With SevenNet-0 (machine-learned potential), we obtain for orthorhombic Pb2HfTiO6 (lead hafnium titanium oxide) (Amm2, No. 38) a V/N of 13.9 Å³/atom.
With r²SCAN+rVV10, we obtain for rhombohedral CrZrCN (R3m, No. 160) (remark: not the ground state) a V/N of 10.9 Å³/atom.
With PET-MAD-S 1.6 (machine-learned potential), we obtain for trigonal TaNbN2 (tantalum niobium nitride) (P-3m1, No. 164) (ordering with P-3m1 symmetry, 25% of pairs unlike) a V/N of 10.7 Å³/atom.
With DFT (PBE), we obtain for orthorhombic Ag11CuSn4 intermetallic (Fmm2, No. 42) ((010)-plane biaxial strain: -3%) a V/N of 18.7 Å³/atom.
With PET-OMAD-S (machine-learned potential), we obtain for rhombohedral ZnSnO3 (zinc tin oxide) (R3c, No. 161) (+1.5% [0001] uniaxial strain) a V/N of 11.4 Å³/atom.
With PBE+D3(BJ), we obtain for hexagonal WMoS4 (tungsten molybdenum sulfide) (P-6m2, No. 187) ((0001)-plane biaxial strain: +1.5%) a V/N of 17.8 Å³/atom.
Calculations on tetragonal Zr2CN (P4/mmm, No. 123) with PET-MAD-S 1.6 (machine-learned potential) yield a V/N of 12.6 Å³/atom.
Calculations on orthorhombic AlB2N3 (Amm2, No. 38) (at p = 4 GPa) with PET-OMAD-S+D3(BJ) (machine-learned potential) yield a V/N of 9.7 Å³/atom.